Computed values

At the HSE06+D3 level, BF4H3Zn2 [Pmn21] shows a calculated smallest direct gap of 5.65 eV, a density of 2.97 g/cm3 and a formation energy with respect to competing phases of 50 meV/atom.